Computed values

r²SCAN+rVV10 run on Si(001)-(2×1) with all other surface sites capped by H, reaction C2H5* → H* + C2H4(g) (β-hydride elimination; the group's β H atom goes to the Si atom that bore the alkyl) at the two atoms of one dimer (Si-C2H5 and Si-H), slab model with a 2.36 nm² lateral cell finished: zero-point correction to the activation barrier = -0.16 eV, zero-point correction to the reaction energy (to the separated products) = -0.18 eV
rev-vdW-DF2 run on dicobalt hexacarbonyl tert-butylacetylene adsorbed on bare RuAl(110), molecularly adsorbed at 1.00 per nm² (remark: the same calculation in r2SCAN+rVV10 missed its lab check; at best metastable, as a reacted form is lower in r2SCAN+rVV10) finished: adsorption energy (negative if bound) = -3.69 eV
r²SCAN+rVV10 run on acetic acid adsorbed on bare TiN(111), ending in Ti, molecularly adsorbed at 1.08 per nm² (remark: the slab's magnetism is unchecked; the slab's magnetism is probably much exaggerated; at best metastable, as a reacted form is lower in r2SCAN+rVV10) finished: net Bader charge on the adsorbate = -1.30 e, work function change on adsorption = -0.90 eV, magnitude of the adsorbate's Hirshfeld spin moment = 0.07 μB
HSE06 on r²SCAN geometries run on amorphous InGaZnO4 of low density (5.53 g/cm³), Ga atom (bonded to 4 O; 3.86 Å from the defect) at an O vacancy holding two H (charge 0; as two H on metals; the missing O was bonded to 1 In, 1 Ga and 1 Zn; nearest metals Zn at 2.6 Å, In at 2.6 Å, Ga at 2.7 Å, Zn at 2.9 Å and Zn at 3.2 Å) (remark: such values missed their lab check; a learned potential made the glass) finished: quadrupole coupling C_Q of ⁷¹Ga = 14.4 MHz
optB88-vdW//rev-vdW-DF2 run on surface step CHCHCHCHCHC* + O* → CCHCHCHCHC* + OH* on the (111) face of rhodium (remark: the same calculation in rev-vdW-DF2 missed its lab check) finished: activation barrier from the separately adsorbed reactants = 1.39 eV
HSE06 (partly with r²SCAN force constants) + T-matrix and Boltzmann transport run on beta-gallium(III) oxide (C2/m), substitutional scandium impurity at the gallium site, neutral defect on the octahedrally coordinated Ga site, orientation-averaged (remark: the same calculation in r2SCAN missed its lab check) finished: lattice thermal conductivity at 300 K (1e17 defects/cm³) = 16.2 W/(m K), lattice thermal conductivity at 300 K (1e18 defects/cm³) = 16.2 W/(m K), lattice thermal conductivity at 300 K (1e19 defects/cm³) = 16.2 W/(m K), lattice thermal conductivity at 300 K (1e20 defects/cm³) = 15.8 W/(m K), lattice thermal conductivity at 300 K (1e21 defects/cm³) = 13.3 W/(m K)
HSE06 on r²SCAN geometries run on interstitial Fe in amorphous SiO2, Fermi level in the centre of the gap (remark: not checked against measurements; a learned potential made the glass) finished: most stable charge state = 1 e
r²SCAN on HSE06 geometries run on monoclinic HfO2 (P21/c), In on Hf's site, charge +1, spin 1, about C1 symmetry, nucleus: O with 2 Hf at 2.07 to 2.10 Å and 1 In at 2.08 Å, 2.77 Å from the atom with the most spin (remark: a lower, rearranged state exists; in a test radical the isotropic part was over 25% off the all-electron value) finished: isotropic ¹⁷O hyperfine coupling a = -8.77 MHz, axial ¹⁷O hyperfine coupling b (A∥ = a + 2b) = -4.25 MHz